Calculated properties

According to DFT-PBE, NiAs2O6 (space group P-31m) (+2% biaxial strain in the (0001) plane) has a cell volume per atom of 10.4 Å³ per atom.
According to r2SCAN+rVV10, PtNiTe2 (space group R3m, #160) has a density of states within about 0.2 eV of the Fermi energy of 0.495 states/eV per atom and an average Fermi velocity of 7.276 10⁵ m/s.